Lu2SSe2 (space group Immm), -2% uniaxial strain along [001] by SevenNet-0 (machine-learned potential) → cell volume per atom 26 Å3/atom
tetragonal ZrCu₈ (space group I4/mmm) by r2SCAN meta-GGA → density 8.628 g/cm^3, mean nearest-neighbor separation 2.517 Å, cell length a 7.872 Å, unit-cell parameter c 3.725 Å, mean Cu-site bond distance (CN = 12) 2.620 Å
HfZr3Sn2As2 (space group P3m1) by r²SCAN-L → cell volume per atom 22 Å3/atom
orthorhombic Ta₂Ni₅Pd₅ (space group Pmmm), -3% uniaxial strain along [010] by optB88-vdW → theoretical Eg 0.0 eV
rhombohedral Sc₃In₂Ga₂N₇ (space group R3m) by MACE-MPA-0 (machine-learned potential) → G_VRH 86.51 GPa, modulus of elasticity (Hill average) 223.9 GPa, stiffness matrix element C11 345.4 GPa, stiffness matrix element C12 135.4 GPa, stiffness matrix element C13 87.46 GPa, stiffness matrix element C33 324.0 GPa
triclinic PtPdSe₃S (space group P1) by rev-vdW-DF2 (remark: doubtful: it relaxed to a cell whose proportions differ from the given one's by over 8%) → heat of formation -0.3 eV/atom
monoclinic Co₃FeSe₄S₄ (space group C2/m) by r²SCAN+rVV10 → heat of formation -0.4 eV/atom
WAl (space group I41/amd) by BEEF-vdW (remark: doubtful: it includes the strain energy of another functional's geometry) → heat of formation 0.4 eV/atom
monoclinic K₃AsP₂ (space group C2/c) by r2SCAN meta-GGA → electron effective mass 1.90 mₑ
cubic SrCu₃Ge₄O₁₂ (space group Im3̄), +2% biaxial strain in the (001) plane by DFT-LDA → largest local spin magnetic moment μ_spin 0.573 μ_B
Cu2CdSiS4 (space group Pmn21), at 2.5 GPa by r2SCAN meta-GGA → onset energy of strong light absorption (abs. coeff. 10/μm) 3.096 eV, power reflection coefficient at 589 nm 23.34 %, 589 nm refractive index 2.866, extinction coefficient k at 589 nm 0.084, 193 nm refractive index 2.211, extinction coefficient k at 193 nm 1.581
orthorhombic BaCaTi₂O₆ (space group Pmm2) by GGA-PBEsol → softest optical mode frequency at q = 0 (negative if unstable) -65.25 cm⁻¹